[rev-vdW-DF2//r²SCAN+rVV10] XeF₂ on bare tetragonal rutile TiO₂(110), not dissociated, surface concentration 0.87E14 cm-2 (remark: not checked against measurements; depends on the slab's thickness; at best metastable, as a reacted form is lower in r2SCAN+rVV10): adsorbate binding energy Eb (more negative = stronger binding) = -0.76 eV
[RPBE//rev-vdW-DF2] CF₃CHO on Rh(100) (remark: the same calculation in rev-vdW-DF2 missed its lab check): adsorption energy ΔE_ads (exothermic negative) = -0.41 eV, formation energy relative to H₂O(g), CH₄(g), HF(g) and H₂(g) = 4.91 eV